DFT results

| formula | symmetry | case | theory | remark | ⁹¹Zr dipolar hyperfine term T (A∥ = a_iso + 2T) [MHz] |
|---|---|---|---|---|---|
| HfZrO4 (hafnium zirconium oxide) | Pc | F_O-H_i, polar orthorhombic phase, Hf and Zr in alternate (001) planes, charge -1, spin 1/2, on the O site with 1 Hf and 2 Zr at a mean 2.11 Å, about C1 symmetry, nucleus: Zr with 1 H at 2.04 Å, 6 O at 2.06 to 2.55 Å and 1 F at 2.50 Å, 3.51 Å from the atom with the most spin | DD-PBE0 on HSE06 geometries | hardly checked against measurements for such a metal; this charge is never the stable one; the orbital term is left out, and may be large; the isotropic part lacks core polarization | -7.58 |
| monoclinic ZrO2 | P2_1/c | C_O, charge +1, spin 1/2, on the O site with 3 Zr at a mean 2.09 Å, about C1 symmetry, nucleus: Zr with 6 O at 2.08 to 2.26 Å and 1 C at 2.29 Å, 2.29 Å from the atom with the most spin | hybrid DFT (HSE06) | this charge is never the stable one; the isotropic part lacks core polarization | -1.78 |